Computed values

[PBE+D3(BJ)] ordered Sn₁.₅Ge₁.₅N₄ (P6̄), -2% (0001) biaxial strain: theoretical energy gap = 1.08 eV